First-principles data

Compound, Symmetry, Case, Theory, Remark, Lower end of the stable charge-state range [e]
zinc-blende InAs, F-43m, H on As's site, r2SCAN+rVV10 with HSE06 band edges, a charge may not be stable; a further charge may be stable; this method missed its lab check, 0.00
ferroelectric orthorhombic zirconia, -, Hf atom occupying a Zr lattice site, DD-RSH-CAM, -, 0.00
α-SnO, P4/nmm, interstitial Co, DD-RSH-CAM, a lower state may be missing; a further charge may be stable; this method missed its lab check, 0.00
HfO2, Pca21, La on Hf's site, hybrid DFT (HSE06), not checked against measurements, -1
cubic zinc telluride, -, As atom occupying a Zn lattice site, hybrid DFT (HSE06), a charge may not be stable; a further charge may be stable, -3
InAl₇N₈, "Cm, #8", "Sb atom occupying an Al lattice site, ordered compound, not a random alloy, Wyckoff site 2a, 4 × N at d_avg = 1.91 Å", r2SCAN with HSE06 band edges, a charge may not be stable, -1
α-quartz SiO2, P3221, interstitial F, DD-RSH-CAM, a lower state may be missing; this method missed its lab check, -1
monoclinic arsenic triselenide, -, W interstitial defect, r2SCAN+rVV10 with HSE06 band edges, a lower state may be missing, -2
2H-tungsten disulfide, -, Pb atom occupying a W lattice site, hybrid DFT (HSE06), -, -2
zinc orthostannate, "P4₁22, #91", Ag atom occupying a Sn lattice site, DD-RSH-CAM, a charge may not be stable, -3
2H-tungsten diselenide, -, Au atom occupying a W lattice site, r2SCAN+rVV10 with HSE06 band edges, a charge may not be stable, -2
sinoite (disilicon dinitride oxide), -, Pt atom occupying a Si lattice site, r2SCAN with HSE06 band edges, -, -4
fluorite calcium fluoride, -, As atom occupying a F lattice site, DD-RSH-CAM, a further charge may be stable, -2
diamond cubic silicon, -, substitutional Ba, DD-RSH-CAM, a charge may not be stable, -2
orthorhombic Sb2Se3, Pnma, "In on Sb's site, on the 4c site with 5 Se neighbours at a mean 2.84 Å", DD-RSH-CAM, a further charge may be stable; a charge may not be stable; a lower state may be missing, -2
rocksalt magnesium oxide, -, Ti atom occupying a Mg lattice site, DD-RSH-CAM, a charge may not be stable; this method missed its lab check, -1